Simulation summary

Calculations on an O atom (bonded to 1 In and 2 Ga; 3.11 Å from the defect) at an O vacancy holding one H (charge +1; as H on metal; the missing O was bonded to 1 In, 1 Ga and 1 Zn; nearest metals Ga at 2.0 Å, In at 2.3 Å, Zn at 2.5 Å, Ga at 2.8 Å and Ga at 3.2 Å) in amorphous-phase InGaZnO<sub>4</sub> with LAK on r²SCAN geometries (remark: such values missed their lab check; a learned potential made the glass) yield a nuclear quadrupole coupling constant C_Q of ¹⁷O of 3.25 MHz.